Simulation summary

The (010) surface of CdZnO₂ in No. 33 (slab thickness = 13.7 Å) was studied in HLE16, where its ionization potential equals 7.14 eV.
The (001) surface of K4InBr5 in I4/m (9.8 Å film) was studied in PBEsol+D3, where its ionization potential equals 5.13 eV.
Within HSE, an atomically thin sheet of In₂SeS is found to have an ionization potential of 6.66 eV.
The (010) surface of In2PAs in Pmn21 (17.0 Å film) was studied in HISS, where its ionization potential equals 5.55 eV.
Within GGA-PBEsol, the (010) surface of GeSiO₄ in No. 65 (slab thickness = 15.3 Å) is found to have an ionization potential of 7.71 eV.
The (11-20) surface of LiRaFeF6 in P312 (10.6 Å film) was studied in HSE, where its ionization potential equals 9.06 eV.
The (010) surface of Ca₂CdAs₂ in No. 36 (slab thickness = 16.2 Å) was studied in HSE, where its ionization potential equals 3.61 eV.
A S-on-Br substitution (S_Br) in a sheet of RhTeBr (site fraction 1/12) was studied in r2SCAN+D3(BJ) (remark: doubtful), where its ionization potential equals 5.55 eV.
Within HSE12, the (112̄0) surface of CuHfNS in No. 166 (slab thickness = 9.0 Å) is found to have an ionization potential of 5.97 eV.
The (100) surface of barium yttrium tantalate in No. 87 (slab thickness = 11.8 Å) was studied in HSE, where its ionization potential equals 6.45 eV.
Within HSEsol, the (100) surface of GaAl₃BAs₅ in No. 44 (slab thickness = 7.7 Å) is found to have an ionization potential of 5.44 eV.
An atomically thin sheet of PbBi₂Po₄ in No. 166 (1 layer thick) was studied in HISS, where its ionization potential equals 5.31 eV.
Within HSE, the (110) surface of magnesium tin nitride in No. 122 (slab thickness = 8.5 Å) is found to have an ionization potential of 5.81 eV.
The (010) surface of RbKC₂ in No. 62 (slab thickness = 11.4 Å) was studied in r2SCAN+D3(BJ)-ATM, where its ionization potential equals 3.70 eV.
Within HSE03, the (112̄0) surface of trihafnium tetranitride in No. 166 (slab thickness = 8.5 Å) is found to have an ionization potential of 3.68 eV.
The (010) surface of KMnF4 in P21/c (7.7 Å film) was studied in BEEF-vdW, where its ionization potential equals 5.85 eV.
Within DFT-LDA, the (112̄0) surface of Ga₂Al₂NP₃ in No. 160 (slab thickness = 9.2 Å) is found to have an ionization potential of 5.49 eV.
Within HSE, the (100) surface of lanthanum diselenide in No. 71 (slab thickness = 8.6 Å) is found to have an ionization potential of 5.22 eV.
Within DFT-LDA, the (100) surface of K₂CdSnS₄ in No. 5 (slab thickness = 14.2 Å) is found to have an ionization potential of 5.67 eV.
An atomically thin sheet of Hf₅SSe₈Te in No. 8 (2L) was studied in HSE06+D3, where its ionization potential equals 5.93 eV.
Within TM, the (010) surface of Ta₂VO₆ in No. 12 (slab thickness = 5.6 Å) is found to have an ionization potential of 2.94 eV.
Within HSE, the (001) surface of aluminum monophosphide in No. 136 (slab thickness = 15.6 Å) is found to have an ionization potential of 6.04 eV.
Within GGA-PBEsol, the (100) surface of In3GaAl2N6 in C2 (14.9 Å film) is found to have an ionization potential of 5.33 eV.
The (001) surface of KGaH₂ in No. 63 (slab thickness = 18.0 Å) was studied in r²SCAN, where its ionization potential equals 2.76 eV.